DFT results

According to HSE06 on r2SCAN geometries, an In atom (bonded to 6 O at 2.10 to 2.45 Å) in amorphous In-Ga mixed oxide with a molar In-to-Ga ratio of 1:1 (no defects, quench #5) (remark: such values missed their lab check, which had only other elements; a learned potential made the glass; the sign means little, as η is near 1) has a ¹¹⁵In NQCC (C_Q) of -211 MHz. At the LAK on r2SCAN geometries level, an In atom (with a share of the trapped electrons; neighbours O at 2.08, 2.14, 2.23 and 2.28 Å; nearest metal In at 2.76 Å; 2.11 Å from the defect) at an O vacancy with one H 3.6 Å away (charge -1; as H on metal; the missing O was bonded to 2 In and 1 Zn; the metals nearest to the vacant site are In at 1.6 Å, In at 2.1 Å, In at 2.2 Å, Zn at 2.6 Å and Zn at 3.1 Å) in amorphous mixed oxide of indium, gallium and zinc in the atomic proportions 3:1:1 (remark: such values missed their lab check, which had only other elements; a learned potential made the glass; it may ionize in a larger cell; metals trap two of the electrons, and in HSE06 such forms are almost never as stable as charge +1) shows a ¹¹⁵In NQCC (C_Q) of -255 MHz and a ηQ of 0.06. At the LAK on r2SCAN geometries level, an In atom (bonded to 6 O; 2.62 Å from the defect) at interstitial H (charge +1; as a hydroxyl; nearest metals In at 2.6 Å, In at 2.6 Å, In at 2.6 Å, In at 2.8 Å and Zn at 2.8 Å) in amorphous In-Zn mixed oxide with a molar In-to-Zn ratio of 5:1 (remark: such values missed their lab check, which had only other elements; a learned potential made the glass; includes a lasting rearrangement of the glass) shows a ¹¹⁵In NQCC (C_Q) of -180 MHz. According to LAK on r2SCAN geometries, an In atom (bonded to 6 O; 3.53 Å from the defect) at an O vacancy (charge +2; the missing O was bonded to 3 In; nearest metals In at 2.2 Å, In at 2.4 Å, In at 2.6 Å, In at 3.0 Å and In at 3.4 Å) in non-crystalline In2O3 (remark: such values missed their lab check, which had only other elements; a learned potential made the glass) has a ¹¹⁵In NQCC (C_Q) of -175 MHz.